Crystal & Space group & Theory & Mass density [g/cc] & Average distance from each atom to its closest neighbor [Å] & Unit cell dimension a [Å] & b [Å] & c lattice constant [Å] & Average distance from the Hf site to its first coordination shell [Å] \\
\hline
ordered ScHf$_3$As$_{0.5}$P$_{1.5}$ & Amm2, no. 38 & r2SCAN & 10.02 & 2.715 & 5.469 & 5.468 & 14.73 & 2.908 \\